Simulation summary

Crystal  System  Method  Remark  Shortest bond length between an C atom of the adsorbate and an Ru atom of the surface [Å]
3-hexyne adsorbed on Ru(0001), with a full layer of H in fcc hollows  coverage 0.99 per nm², intact  vdW-DF2  at best metastable, as a reacted form is lower in r2SCAN+rVV10; a bond of the surface opens  2.18